Computed values

wurtzite GaN (space group P63mc), Pd on Ga's site, charge +1, spin 1, about C3v symmetry, nucleus: Ga with 4 N at 1.94 to 1.99 Å, 5.14 Å from the atom with the most spin by HSE (remark: the isotropic part lacks core polarization) -> gallium-69 hyperfine parameter along the principal axis of weakest coupling -2.53 MHz, gallium-69 hyperfine parameter along the principal axis of second-strongest coupling -2.78 MHz, gallium-69 hyperfine parameter along the principal axis of strongest coupling -2.78 MHz